Simulation summary

SrAgAl2Si (Imm2), (010) surface, 10.9 Å film by HSE12s → work function 3.62 eV
CuMnPt₃ (Cmcm, no. 63), (110) face, 7.6 Å thick film by PBEsol (remark: not the ground state) → work function 5.09 eV
Ti4FePd3 (P4/mmm), (110) surface, 10.0 Å film by LDA → work function 3.92 eV
BaLa₂Pt (R-3m, no. 166), (11-20) face, 6.3 Å thick film by r2SCAN+SOC → work function 2.66 eV
InPd₄Sc₂Y (R-3m, no. 166), (10-10) face, 5.4 Å thick film by HSE06 → work function 3.45 eV
PdTa₄ (Fmmm, no. 69), (010) face, 4.5 Å thick film by r²SCAN → work function 4.54 eV
CaMg5Ag2 (Immm), (100) surface, 7.2 Å film by rMS-RPBEl → work function 3.27 eV
Ti5MoRu4 (P4/mmm), (101) surface, 12.0 Å film by r²SCAN → work function 3.67 eV
RuZnZr₂ (P4/mmm, no. 123), (110) face, 11.5 Å thick film by r²SCAN → work function 4.09 eV
Al₂GeSnSr₃ (Imm2, no. 44), (100) face, 8.7 Å thick film by v2-sregTM → work function 3.34 eV
LaAu2ZnAl, (100) film, about 8 Å thick by SOGGA → work function 3.69 eV
Au2GeSb (R-3m), (11-20) surface, 7.9 Å film by r2SCAN+SOC → work function 4.71 eV